Crystal & Symmetry & System & Theory & Remark & Result \\
\hline
C2H5* → C2H4* + H* on Ru(10-15) & - & - & harmonic transition-state theory on optB88-vdW//rev-vdW-DF2 & the same calculation in rev-vdW-DF2 missed its lab check on barriers & log10 k_fwd (s⁻¹) at 200 °C 12.6; log10 k_fwd (s⁻¹) at 300 °C 12.7; log10 k_fwd (s⁻¹) at 400 °C 12.8; 300 °C reverse rate constant per site at unit coverages, log10(k/s⁻¹) 7.3 \\
OH-terminated amorphous Al2O3 (7.2 OH nm⁻²) & - & reaction MoCl5 → MoCl4* + Cl* at a full inhibitor layer of benzotriazole (bound by benzotriazole + OH* → C6H4N3* + H2O; 3.6 per nm²), less one molecule per cell,, 1.11 nm² cell, gas at 10 Pa & transition-state theory on rev-vdW-DF2//r²SCAN+rVV10 & not checked against measurements; an unconfirmed saddle; one patch of a glass that a learned potential made; the slab has a lower form; with estimated vibrations & activation energy of the reaction from the adsorbed state, from the local Arrhenius slope at 400 °C 1.08 eV; lg(k/s⁻¹) for the reaction starting from the adsorbed state, 400 °C 5.1; log10(r_fwd / s⁻¹) per site at 400 °C, reverse reaction neglected 0.1 \\
Al & Fm-3m & Cu-Cu pair (Cu on Al's site), 108-site supercell, 4.01 Å apart, on lattice sites 3.99 Å apart, sharing 4 host neighbours & DFT-r2SCAN & - & change in relaxation volume upon pair formation 0.6 Å^3; greatest distance moved by a host atom 0.05 angstrom; net Bader charge of copper -0.84 e; closest Cu-Al contact 2.77 angstrom; off-center displacement of Cu 0.01 angstrom \\
W_3 on low-temperature (α) cristobalite SiO2(101), 4.9 Cl·nm⁻² & - & lowest flat-lying form & r²SCAN+rVV10 & - & shortest W-W internuclear distance in the cluster 2.26 angstrom; d_min(Cl_surf) 2.75 angstrom; sum of the Bader charges of the cluster atoms 0.11 e; net Hirshfeld spin moment of the cluster 0.0 μ_B; cluster–substrate binding energy excluding the relaxation of the detached cluster (positive = bound) 0.76 eV \\
In-Ga-Zn oxide (amorphous, 1:3:6 metal atomic ratio) & - & hydroxyl's O at interstitial H (charge -1; with two electrons trapped on metals) & HSE06 ΔSCF on r²SCAN geometries & a learned potential made the glass; some sites may ionize in a larger cell; some sites include a lasting rearrangement of the glass; most sites are probably less stable than at charge +1 & dispersion (1 s.d.) of oxygen 1s core-level shifts among 16 sites 0.63 eV \\
Zr5AgSb3 & P6_3/mcm & r2SCAN structure & r²SCAN with spin–orbit coupling + Boltzmann transport with a constant mean free path & the same calculation in r2SCAN missed its lab check; so anisotropic that a polycrystal's value can lie far from the mean & apparent Hall density at T = 295 K based on the magnitude of the average RH 0.569 ×10²² cm⁻³; Hall mobility per nm of mean free path at 295 K 4.16 cm²/Vs \\
pristine NiSi(010) in the Pnma setting with b as the smallest lattice parameter & - & surface Si atom (bonded to 4 Ni and Si, and to N and Si of the adsorbate; 0.1 Å above the adsorbate-free surface's top heavy atom) beside intact adsorbed SiH3(NiPr2), coverage 0.89 per nm² & r²SCAN+rVV10 & the thin slab distorts; the surface is metastable, as it has a lower form & shortest Si–Ni bond length 2.32 angstrom; longest Si–Ni bond length 2.54 angstrom; length of the Si–Si bond 2.49 angstrom; length of the Si-N bond to the adsorbed species 2.17 angstrom; bond length from surface Si to adsorbate Si 2.62 angstrom \\
ferroelectric LiNbO3 & R3c & B on O's site, in the growth that favours it most, with chemical potentials relative to the elements of -1.21 eV for B and -3.56 eV for O & r²SCAN with HSE06 band edges & a lower state may be missing; not checked against measurements & defect formation energy of the +1 charge state for EF at the valence band edge 0.59 eV; defect formation energy of the 0 charge state for EF at the valence band edge 5.04 eV \\
gas-phase reaction HfCl3(NHiPr) → HfCl3 + NHiPr & - & - & a collision-limit estimate on r²SCAN-D4//PBE0-D3(BJ) & not checked against measurements & log10 of the upper limit to the high-pressure-limit rate constant (s⁻¹) at 200 °C -25.8; log10 of the upper limit to the high-pressure-limit rate constant (s⁻¹) at 300 °C -17.8; log10 of the upper limit to the high-pressure-limit rate constant (s⁻¹) at 400 °C -12.2 \\
gas-phase dissociative electron attachment e⁻ + FeCpMe(CO) → FeCp(CO) + CH3⁻ & - & - & B2GP-PLYP-D3(BJ)//ωB97X-D3(BJ) & not checked against measurements; spin-contaminated & reaction threshold energy from thermochemistry at 0 K 2.26 eV \\
the gas-phase dissociative ionization e⁻ + SnMe2(OH)2 → SnMe(OH)2⁺ + CH3 + 2 e⁻ & - & - & B2GP-PLYP-D3(BJ)//ωB97X-D3(BJ) & not checked against measurements & reaction threshold energy from thermochemistry at 0 K 10.03 eV \\
initially bare Mo(100), after adsorbing 10.1 Cl per nm² & - & reaction Cl(g) → Cl(surface), 0.79 nm² cell & RPBE//r²SCAN+rVV10 & r2SCAN+rVV10 missed its lab check; r2SCAN+rVV10's magnetism here may be an artefact & cumulative average reaction energy up to this coverage, starting from zero -3.58 eV \\
reduced-density amorphous InGaZnO4 (ρ = 5.24 g cm⁻³) & - & In atom (with a share of the trapped electrons; neighbours O at 2.14, 2.22 and 2.27 Å; nearest metal Zn at 2.80 Å; 3.99 Å from the defect) at interstitial H (charge -1; as a hydroxyl; nearest metals Ga at 2.3 Å, Zn at 2.6 Å, Ga at 2.7 Å, Ga at 3.0 Å and In at 3.6 Å) & HSE06 ΔSCF on r²SCAN geometries & not checked against measurements; a learned potential made the glass; metals trap two of the electrons, and in HSE06 such forms are almost never as stable as charge +1; without the cell's charged background, about 0.2 eV higher per unit of positive charge & In 3d binding energy relative to the average for indium in the defect-free film -0.23 eV \\
amorphous Al2O3 on amorphous Si3N4 & - & O atom (bonded to 1 Si at 1.66 Å and 1 Al at 1.82 Å with an angle of 129°; 1.1 Å into the amorphous Si3N4 from the interface) in a stack & HSE06 ΔSCF & atoms' shifts narrowly missed their lab check; one small model of the interface; the band offset between the layers probably has the wrong sign & O 1s XPS peak shift towards higher binding energy from the average position inside the amorphous Al2O3 -1.44 eV \\
hydroxylated anatase TiO2(001), with 4.7 terminal OH per nm² & - & O atom (in C6H15O3Ti; bonded to C and Ti, and to Ti of the surface) of the adsorbed product of the step O-Ti(OiPr)3* + H2O → O-Ti(OH)(OiPr)2* + iPrOH (earlier: Ti(OiPr)4 binds at O-H and loses OiPr as iPrOH), coverage 0.78 per nm² & PBEsol ΔSCF on r²SCAN+rVV10 geometries & its lab check passed, but had no case like this; the real surface's full reconstruction is left out; the product may have lower forms & BE(O 1s) relative to E_vac of the surface prior to adsorption (single-line experimental calibration) 536.80 eV; oxygen 1s core-electron binding energy shift (ΔCEBE) from the same level in the substrate 1.11 eV \\
adsorbed N2O on an isolated S-deficient MoS2 monolayer, one out of every 16 upper-face S atoms being absent & - & coverage 0.72 per nm², reacted: split into N2 (unbound) and O (on Mo), 1 N-O bond opened & rev-vdW-DF2//r²SCAN+rVV10 & not checked against measurements; other products may be lower & energy of reactive adsorption from the gas phase, negative for exothermic adsorption -4.63 eV \\
In-Ga-Zn oxide (amorphous, 10:1:1 metal atomic ratio) & - & In atom (bonded to 7 O; to 6 O without the defect; 3.90 Å from the defect) at an O vacancy holding one H (charge -1; as H on metal; the missing O was bonded to 3 In; nearest metals In at 2.1 Å, In at 2.2 Å, In at 2.4 Å, Ga at 2.9 Å and In at 3.5 Å) & DFT-r2SCAN & such values missed their lab check, which had only other elements; a learned potential made the glass; it may ionize in a larger cell; metals trap two of the electrons, and in HSE06 such forms are almost never as stable as charge +1; includes a lasting rearrangement of the glass & ¹¹⁵In quadrupole coupling C_Q (eQV_zz/h) 136 MHz; asymmetry ηQ of the quadrupole coupling tensor 0.68 \\
m-HfO2 & - & Fe_i, charge +3, 3 unpaired electrons & DFT-r2SCAN & - & distance from Fe to each of its 5th through 6th closest O neighbors 2.58 angstrom; bond-stretching force constant k between Fe and its 5th through 6th closest O atoms -1.1 eV/Å² \\
a free-standing (111) film of 5 cation layers cut from polar orthorhombic (Pca21) ZrO2 & - & polar axis c, 1×2 cell, with 3 × (OH⁻ added on the positive face and H⁺ added on the negative face) per 92 Å² cell & one-shot HSE06 on r²SCAN+rVV10 orbitals and geometries & not checked against measurements; sensitive to the arrangement of H & ΔIP vs. bare film (bulk VBM reference, mean of both surfaces) -1.22 eV \\
wurtzite AlN & P63mc & Co on Al's site, in its lowest form at each charge & DFT-HSE06 & not checked against measurements & change in defect formation energy at -1.5% volumetric strain under hydrostatic deformation, charge state +1, Fermi level at the VBM 24 meV; change in defect formation energy at +1.5% volumetric strain under hydrostatic deformation, charge state +1, Fermi level at the VBM -23 meV; ΔE_form (-2% biaxial strain, (001) plane, q = +1, EF at VBM) -142 meV; ΔE_form (+2% biaxial strain, (001) plane, q = +1, EF at VBM) 126 meV; change in defect formation energy at -1% strain under uniaxial stress along [100] for charge state +1, most favorable orientation, Fermi level at the VBM -29 meV; change in defect formation energy at +1% strain under uniaxial stress along [100] for charge state +1, most favorable orientation, Fermi level at the VBM 25 meV \\
CCCC adsorbed on the Al/Ni-terminated NiAl(110) surface & - & - & r²SCAN+rVV10//rev-vdW-DF2 & the same calculation in rev-vdW-DF2 missed its lab check & E_f (vs. CH4(g), H2(g)) 8.68 eV \\
Cu2O(100) with 5.6×10¹⁴ cm⁻² bridging OH (copper native oxide model) & - & reaction O-H* + AlMe2(OiPr) → O-AlMe2* + iPrOH (AlMe2(OiPr) = isopropoxodimethylaluminium), 1.43 nm² cell & r²SCAN+rVV10 & not checked against measurements & final-state energy with products adsorbed, relative to reactants at infinite separation -2.08 eV; reaction energy including product desorption, relative to the separated reactants -0.83 eV; energy required to desorb the gaseous product 1.24 eV \\
hydrogen interstitial defect in a-In-Zn-O, In/Zn = 1/3 & - & 153-atom sample no. 1, Fermi level at the conduction band minimum, against ½H2 & HISS & a learned potential made the glass; not checked against measurements; includes a lasting rearrangement of the glass & energy of formation at the most favourable site as a hydroxyl group with two neighbouring trapped electrons (charge -1) -0.32 eV \\
transition state for the gas-phase ligand-exchange reaction Ta(CH3)3Cl2 + Si2H6 → TaH(CH3)2Cl2 + CH3SiH2SiH3 & - & singlet path & ωB97X-D3(BJ) & - & imag. freq. (abs. value) 235 cm^-1; d(Ta–Si) of the additional bond between the reactants 2.85 angstrom; Mayer bond order of the additional Ta–Si bond between the two reactants 0.36; net charge of the first reactant fragment from Hirshfeld population analysis 0.04 e \\
O vacancy holding two H in amorphous Ga2O3 & - & mean over sites & HSE06 (relaxed in HSE06) + transition-state theory with r²SCAN prefactors & a learned potential made the glass; not checked against measurements & log10 k, k in s⁻¹, for the lowest-barrier conversion of two H on metals into H2, charge state 0, 100 °C -5.3; log10 k, k in s⁻¹, for the lowest-barrier conversion of two H on metals into H2, charge state 0, 250 °C -0.1; log10 k, k in s⁻¹, for the lowest-barrier conversion of two H on metals into H2, charge state 0, 400 °C 2.9 \\
gaseous GaH(OMe)2 & - & name: hydridodimethoxogallium & ωB97M-V//ωB97X-D3(BJ) & - & proportion of O 2p character in the vertically ionised molecular orbital 78 %; proportion of H 1s character in the vertically ionised molecular orbital 14 %; proportion of C 2p character in the vertically ionised molecular orbital 6 %; r_rms of the orbital vacated on vertical ionisation 2.0 angstrom \\
adsorbate-free In2O3(111) (bixbyite) & - & ligand transfer O* + Hacac → O-H* + acac*, which hands acac to a top In atom (originally bonded to 5 O), 1.78 nm² cell & ωB97M-V//r²SCAN+rVV10 & not checked against measurements & adsorption energy of the reactant in the initial state, negative when bound -1.55 eV; energy change from the separated reactants to the product -2.02 eV; reaction energy (from the separated reactants to the product, in the surface's lowest form found) -2.38 eV \\
the reaction 4 RhSi(s) + RhCp(CO)2(g) → Rh5Si3(s) + SiO2(s) + 23/4 C(s) + 5/4 CH4(g) & - & - & optB88-vdW//rev-vdW-DF2 & this method missed its lab check, putting depositions too far uphill & ΔEel for the reaction -8.09 eV; Gibbs free energy change at 200 °C for gaseous reactants and products each at 1 bar -7.65 eV; Gibbs free energy change at 300 °C for gaseous reactants and products each at 1 bar -7.57 eV; Gibbs free energy change at 400 °C for gaseous reactants and products each at 1 bar -7.48 eV \\
isolated neutral N–Ca atom pair & - & lowest electronic state found & scalar-relativistic r²SCAN & - & energy spacing of the two most stable electronic configurations identified at an interatomic distance of 0.15 Å 0.44 eV; energy spacing of the two most stable electronic configurations identified at an interatomic distance of 0.2 Å 0.11 eV; energy spacing of the two most stable electronic configurations identified at an interatomic distance of 0.25 Å 0.14 eV; energy spacing of the two most stable electronic configurations identified at an interatomic distance of 0.3 Å 0.11 eV; energy spacing of the two most stable electronic configurations identified at an interatomic distance of 0.35 Å 0.90 eV; energy spacing of the two most stable electronic configurations identified at an interatomic distance of 0.6 Å 0.70 eV \\
aqueous conversion of [TeO2(OH)]⁻ (trigonal pyramidal, singlet) to [TeO(OH)3]⁻ (seesaw, singlet) & - & balanced by liquid water & ωB97M-V/SMD//B3LYP-D4 with no outer waters & not checked against measurements & ΔG° at 25 °C 12.0 kJ mol⁻¹ \\
gas-phase ion-pair formation e⁻ + Te(OH)(OMe) → Te(OH)⁻ + OCH3⁺ (rearranged) + e⁻ & - & - & r²SCAN-D4//ωB97X-D3(BJ) & not checked against measurements & reaction threshold energy from thermochemistry at 0 K 7.89 eV \\
Si substituting for C close to the interface between SiO2 and 4H-SiC(11-20) & - & 3.7 Å into the 4H-SiC from interface 2, at a site bonded to 4 Si & DFT-HSE06 & one site in one model; includes a wider rearrangement of the stack; not converged with the cell's size; its depth differs with its charge; this method missed its lab check & vertical +3-to-+2 level measured from the valence band maximum of 4H-SiC 1.56 eV; Franck-Condon relaxation energy in charge state +2 after the vertical transition from +3 0.71 eV; vertical +2-to-+3 level measured from the valence band maximum of 4H-SiC 0.23 eV; Franck-Condon relaxation energy in charge state +3 after the vertical transition from +2 0.62 eV; total mass-weighted displacement, +3/+2 2.1 amu^½ Å \\